crystal	case	method	remark	result
Ru(10$\bar{1}$1) slab with a single Al-for-Ru substitution at 4.4 Å depth	-	rev-vdW-DF2	this method missed its lab check on pure metals	substitution energy (Al taken from solid Al, Ru returned to solid Ru) -0.62 eV
Si in place of one Ti atom in the top plane of the Si/Ti-terminated C54-TiSi2(131) surface	a < b < c setting	r2SCAN+rVV10 on rescaled rev-vdW-DF2 geometries	the same calculation in rev-vdW-DF2 missed its lab check on pure metals	substitution energy (Si taken from solid Si, Ti returned to solid Ti) 1.53 eV; segregation energy (from the like site 4.6 Å deep, negative if this site is favored) -2.67 eV
Cu in place of one Al atom in the top plane of the Al/Co-terminated CoAl(110) surface	-	RPBE on rescaled rev-vdW-DF2 geometries	the same calculation in rev-vdW-DF2 missed its lab check on pure metals	substitution energy (Cu taken from solid Cu, Al returned to solid Al) 1.62 eV; segregation energy (from the like site 4.1 Å deep, negative if this site is favored) -0.13 eV
Cu(110) slab with a single Ti-for-Cu substitution at 2.5 Å depth	-	RPBE on rescaled rev-vdW-DF2 geometries	the same calculation in rev-vdW-DF2 missed its lab check on pure metals	substitution energy (Ti taken from solid Ti, Cu returned to solid Cu) -0.01 eV; segregation energy (from the like site 3.7 Å deep, negative if this site is favored) -0.27 eV
one nickel atom incorporated on the cobalt sublattice of CoSi at 0.9 Å below the Co/Si-terminated (100) face	-	rev-vdW-DF2	this method missed its lab check on pure metals; the clean slab may be magnetic	substitution energy (Ni taken from ferromagnetic solid Ni, Co returned to ferromagnetic solid Co) -0.01 eV
Sn filling a single Rh vacancy 3.3 Å beneath the MnP-type RhSi(011) surface with Si termination	lattice parameters b < a < c	r2SCAN+rVV10 on rescaled rev-vdW-DF2 geometries	the same calculation in rev-vdW-DF2 missed its lab check on pure metals; a whole plane shifted sideways, so it may depend on the slab's size	substitution energy (Sn taken from solid α-Sn, Rh returned to solid Rh) 3.05 eV
single W-for-Si substitution 4.5 Å deep in the Mo/Si-terminated (110) slab of tetragonal MoSi$_{2}$	-	RPBE on rescaled rev-vdW-DF2 geometries	the same calculation in rev-vdW-DF2 missed its lab check on pure metals	substitution energy (W taken from solid W, Si returned to solid Si) 3.18 eV
Al-terminated θ-CuAl$_{2}$(001) surface with one Al atom at 4.7 Å depth replaced by O	O moves off-site on relaxation	BEEF-vdW on rescaled rev-vdW-DF2 geometries	the same calculation in rev-vdW-DF2 missed its lab check on pure metals	substitution energy (O taken from gaseous H2O minus H2, Al returned to solid Al) -0.45 eV